DFT results

We ran r2SCAN+rVV10 on rescaled rev-vdW-DF2 geometries on subsurface interstitial H under the Pd(111) surface (1.7 H atoms/nm², most stable site 2.15 to 4.3 Å deep) and found that its absorption energy of H relative to ½ H$_{2}$(g) (negative = exothermic) is -0.10 eV. When subsurface interstitial S under the Ni-terminated δ-Ni2Si(100) surface (axes b < a < c, 1.9 S atoms/nm², most stable site up to 2.15 Å deep) is calculated with r2SCAN+rVV10 on rescaled rev-vdW-DF2 geometries (remark: the same calculation in rev-vdW-DF2 missed its lab check on pure metals; the clean slab may be magnetic; a host atom moved far off its site), the reaction energy for H$_{2}$S(g) → S(absorbed) + H$_{2}$(g) (negative if exothermic) is 1.12 eV. When interstitial nitrogen in the subsurface region of stepped Rh(211) (1.4 N atoms/nm², lowest-energy site 2.15–4.3 Å below the surface) is calculated with RPBE on rescaled rev-vdW-DF2 geometries (remark: the same calculation in rev-vdW-DF2 missed its lab check on pure metals), the solution energy of nitrogen with respect to gaseous NH$_{3}$ less 3/2 H$_{2}$ (exothermic negative) is 2.85 eV and the E$_{rel}$ with respect to N_ads is 2.42 eV.